DFT results

Compound & Space group & Case & Functional & Remark & Result & experiment \\
\hline
Hf₂N₂Se & P6₃/mmc, no. 194 & - & DFT-HSE06 & - & strong-absorption onset (α = 10 μm⁻¹) 3.661 eV; reflectance at 589 nm 23.83 %; real refractive index (589 nm) 2.907; extinction coefficient at 589 nm 0.000; real refractive index (193 nm) 2.668; extinction coefficient at 193 nm 1.975 & - \\
PbS & Cmcm & at 6 GPa & r2SCAN+rVV10 & - & strong-absorption onset (α = 10 μm⁻¹) 1.933 eV; reflectance at 589 nm 45.90 %; real refractive index (589 nm) 5.051; real refractive index (193 nm) 1.306; extinction coefficient at 193 nm 2.181 & PbS (Fm-3m) at ambient pressure: refractive index = 4.19 (at 6000 nm) \\
SrNiH₆ & R3̄m, no. 166 & - & rMS-RPBEl & - & strong-absorption onset (α = 10 μm⁻¹) 3.173 eV; reflectance at 589 nm 16.50 %; real refractive index (589 nm) 2.368; extinction coefficient at 589 nm 0.000; real refractive index (193 nm) 1.534; extinction coefficient at 193 nm 0.774 & - \\
HfO3 & Cmcm & +1% biaxial strain in the (010) plane & TPSS & - & strong-absorption onset (α = 10 μm⁻¹) 5.971 eV; reflectance at 589 nm 12.26 %; real refractive index (589 nm) 2.078; extinction coefficient at 589 nm 0.000; real refractive index (193 nm) 2.809; extinction coefficient at 193 nm 0.373 & - \\
Li2CuSbS4 & Pc & +2% biaxial strain in the (001) plane & Hartree-Fock & - & strong-absorption onset (α = 10 μm⁻¹) 9.075 eV; reflectance at 589 nm 8.443 %; real refractive index (589 nm) 1.819; extinction coefficient at 589 nm 0.000; real refractive index (193 nm) 1.996; extinction coefficient at 193 nm 0.000 & - \\
CuS₂TaO₇ & Cmcm, no. 63 & - & r2SCAN+D3(BJ) & - & strong-absorption onset (α = 10 μm⁻¹) 4.203 eV; reflectance at 589 nm 13.92 %; real refractive index (589 nm) 2.167; extinction coefficient at 589 nm 0.199; real refractive index (193 nm) 1.755; extinction coefficient at 193 nm 0.875 & - \\
Mg₂Ti₂Ir₂InAl & P4̄m2, no. 115 & +1% biaxial strain parallel to (001), zero out-of-plane strain & DFT-r2SCAN & - & strong-absorption onset (α = 10 μm⁻¹) 1.475 eV; reflectance at 589 nm 58.81 %; real refractive index (589 nm) 5.337; extinction coefficient at 589 nm 3.417; real refractive index (193 nm) 1.768; extinction coefficient at 193 nm 2.162 & - \\
SrTaNO₂ & Pmc2₁, no. 26 & -2% uniaxial deformation along [010] & TASK & - & strong-absorption onset (α = 10 μm⁻¹) 3.590 eV; reflectance at 589 nm 17.77 %; real refractive index (589 nm) 2.458; extinction coefficient at 589 nm 0.004; real refractive index (193 nm) 2.281; extinction coefficient at 193 nm 1.042 & - \\
Zn₂Hg₂SSe₃ & P4̄2₁m, no. 113 & - & DFT-r2SCAN & - & strong-absorption onset (α = 10 μm⁻¹) 1.851 eV; reflectance at 589 nm 25.89 %; extinction coefficient at 589 nm 0.564; real refractive index (193 nm) 2.008; extinction coefficient at 193 nm 1.702 & - \\
LaSn2TaO6 & Fm-3m & - & SCAN & - & strong-absorption onset (α = 10 μm⁻¹) 2.798 eV; reflectance at 589 nm 25.26 %; real refractive index (589 nm) 3.007; real refractive index (193 nm) 1.519; extinction coefficient at 193 nm 1.602 & - \\
Ca₃PSb & Pmmn, no. 59 & - & DFT-HSE06 & - & strong-absorption onset (α = 10 μm⁻¹) 2.261 eV; reflectance at 589 nm 31.90 %; real refractive index (589 nm) 3.587; extinction coefficient at 589 nm 0.169; real refractive index (193 nm) 1.448; extinction coefficient at 193 nm 2.051 & - \\
fergusonite LuNbO₄ & - & +4.5% biaxial strain parallel to (001), zero out-of-plane strain & DFT-PBEsol & - & strong-absorption onset (α = 10 μm⁻¹) 4.196 eV; reflectance at 589 nm 15.91 %; real refractive index (589 nm) 2.327; extinction coefficient at 589 nm 0.000; real refractive index (193 nm) 2.569; extinction coefficient at 193 nm 0.929 & - \\
Cs₂GaH₄F & P4/mmm, no. 123 & - & RS-DDH & - & strong-absorption onset (α = 10 μm⁻¹) 5.616 eV; reflectance at 589 nm 6.135 %; real refractive index (589 nm) 1.659; extinction coefficient at 589 nm 0.000; real refractive index (193 nm) 1.980; extinction coefficient at 193 nm 0.270 & - \\
VCoNiSi3 & R3m & +2.25% uniaxial strain along [1-100], other dimensions held & DFT-r2SCAN & - & strong-absorption onset (α = 10 μm⁻¹) 1.193 eV; reflectance at 589 nm 51.13 %; real refractive index (589 nm) 4.699; extinction coefficient at 589 nm 2.446; real refractive index (193 nm) 1.757; extinction coefficient at 193 nm 2.595 & - \\
SnAlF₅ & Immm, no. 71 & - & DFT-r2SCAN & - & strong-absorption onset (α = 10 μm⁻¹) 4.510 eV; reflectance at 589 nm 5.964 %; real refractive index (589 nm) 1.646; extinction coefficient at 589 nm 0.000; real refractive index (193 nm) 1.762; extinction coefficient at 193 nm 0.788 & - \\
H₄GeNI₃ & R3, no. 146 & - & r2SCAN+D3(BJ) & doubtful: it relaxed to a cell whose proportions differ from the given one's by over 8% & strong-absorption onset (α = 10 μm⁻¹) 1.891 eV; reflectance at 589 nm 28.97 %; real refractive index (589 nm) 3.192; extinction coefficient at 589 nm 0.634; real refractive index (193 nm) 2.000; extinction coefficient at 193 nm 0.778 & - \\
Ag2HgSiS4 & Pmn21 & - & MGGAC & - & strong-absorption onset (α = 10 μm⁻¹) 2.988 eV; reflectance at 589 nm 19.96 %; real refractive index (589 nm) 2.611; extinction coefficient at 589 nm 0.098; real refractive index (193 nm) 2.321; extinction coefficient at 193 nm 1.447 & - \\
2H-WTe₂ & - & +0.75% uniaxial deformation along [112̄0] & HLE17 & doubtful & strong-absorption onset (α = 10 μm⁻¹) 1.235 eV & - \\
Ag₂AsOF₅ & Imm2, no. 44 & -2% biaxial strain parallel to (001) & DFT-HSE06 & - & strong-absorption onset (α = 10 μm⁻¹) 7.363 eV; reflectance at 589 nm 3.409 %; real refractive index (589 nm) 1.453; extinction coefficient at 589 nm 0.000; real refractive index (193 nm) 1.556; extinction coefficient at 193 nm 0.071 & - \\
CaMgGe & P6̄2m, no. 189 & under uniaxial strain of +2.4% in the [0001] direction, other dimensions fixed & DFT-HSE06 & - & strong-absorption onset (α = 10 μm⁻¹) 1.648 eV; reflectance at 589 nm 59.46 %; real refractive index (589 nm) 5.229; extinction coefficient at 589 nm 3.576; real refractive index (193 nm) 0.927; extinction coefficient at 193 nm 1.961 & - \\
Ba₃Mg₂Cu₂As₄ & P3̄m1, no. 164 & - & DFT-HSE06 & - & strong-absorption onset (α = 10 μm⁻¹) 1.946 eV; reflectance at 589 nm 35.42 %; real refractive index (589 nm) 3.847; extinction coefficient at 589 nm 0.579; real refractive index (193 nm) 1.505; extinction coefficient at 193 nm 2.314 & - \\
LiAgSiSSe₂ & P2₁, no. 4 & - & DFT-PBEsol & - & strong-absorption onset (α = 10 μm⁻¹) 2.311 eV; reflectance at 589 nm 28.71 %; real refractive index (589 nm) 3.303; extinction coefficient at 589 nm 0.135; real refractive index (193 nm) 2.289; extinction coefficient at 193 nm 1.660 & - \\
Mg₂LaTaO₆ & R3̄, no. 148 & under 10 GPa & DFT-PBEsol & - & strong-absorption onset (α = 10 μm⁻¹) 4.576 eV; reflectance at 589 nm 14.16 %; real refractive index (589 nm) 2.207; extinction coefficient at 589 nm 0.000; real refractive index (193 nm) 2.261; extinction coefficient at 193 nm 1.173 & - \\
SnCdSSe & P2/m & -2.4% biaxial strain in the (001) plane & HLE17 & - & strong-absorption onset (α = 10 μm⁻¹) 1.806 eV; reflectance at 589 nm 43.72 %; real refractive index (589 nm) 4.558; real refractive index (193 nm) 1.010; extinction coefficient at 193 nm 1.726 & - \\
epsilon-Bi₂O₃ & Pccn, no. 56 & -1% uniaxial deformation along [100] & GW (G₀W₀@r2SCAN) & - & strong-absorption onset (α = 10 μm⁻¹) 4.065 eV; reflectance at 589 nm 16.13 %; real refractive index (589 nm) 2.342; extinction coefficient at 589 nm 0.000; real refractive index (193 nm) 2.421; extinction coefficient at 193 nm 1.571 & unstrained Bi2O3 (α, P21/c): refractive index = 2.43 (at 589 nm) \\
SiO2 & P6322 & -0.8% uniaxial strain along [11-20] & TASK & - & strong-absorption onset (α = 10 μm⁻¹) 10.83 eV; reflectance at 589 nm 2.412 %; real refractive index (589 nm) 1.368; extinction coefficient at 589 nm 0.000; real refractive index (193 nm) 1.423; extinction coefficient at 193 nm 0.000 & unstrained SiO2 (quartz, P3121): refractive index = 1.55 (visible range) \\
Sn₄SO₇ & R3, no. 146 & - & DFT-PBEsol & - & strong-absorption onset (α = 10 μm⁻¹) 2.695 eV; reflectance at 589 nm 21.14 %; real refractive index (589 nm) 2.659; extinction coefficient at 589 nm 0.315; real refractive index (193 nm) 2.352; extinction coefficient at 193 nm 1.005 & - \\
InAl3As3P & Amm2 & +4.5% shear strain between [100] and [001] & PBE0 & - & strong-absorption onset (α = 10 μm⁻¹) 3.653 eV; reflectance at 589 nm 24.17 %; real refractive index (589 nm) 2.934; extinction coefficient at 589 nm 0.000; real refractive index (193 nm) 2.114; extinction coefficient at 193 nm 3.004 & - \\
Zr₄Au₄AlGa₃ & P4̄3m, no. 215 & under uniaxial strain of +3% in the [001] direction, other dimensions fixed & DFT-PBEsol & - & strong-absorption onset (α = 10 μm⁻¹) 1.191 eV; reflectance at 589 nm 55.12 %; real refractive index (589 nm) 5.228; extinction coefficient at 589 nm 2.794; real refractive index (193 nm) 1.473; extinction coefficient at 193 nm 2.002 & - \\
Sc2CdGeO5 & P3m1 & on the lattice of Sc2ZnGeO5 & rev-vdW-DF2 & - & strong-absorption onset (α = 10 μm⁻¹) 2.260 eV; reflectance at 589 nm 27.19 %; real refractive index (589 nm) 3.175; extinction coefficient at 589 nm 0.107; real refractive index (193 nm) 2.315; extinction coefficient at 193 nm 1.813 & - \\
RbVBr₆ & F4̄3m, no. 216 & lattice fixed to that of CsVBr₆ & evGW@r2SCAN & - & strong-absorption onset (α = 10 μm⁻¹) 3.954 eV; reflectance at 589 nm 11.59 %; real refractive index (589 nm) 2.032; extinction coefficient at 589 nm 0.000; real refractive index (193 nm) 1.524; extinction coefficient at 193 nm 1.531 & - \\
HfTi3O8 & P422 & on the lattice of HfZr3O8 & DFT-HSE06 & - & strong-absorption onset (α = 10 μm⁻¹) 4.020 eV; reflectance at 589 nm 17.37 %; real refractive index (589 nm) 2.429; extinction coefficient at 589 nm 0.000; real refractive index (193 nm) 2.346; extinction coefficient at 193 nm 1.389 & - \\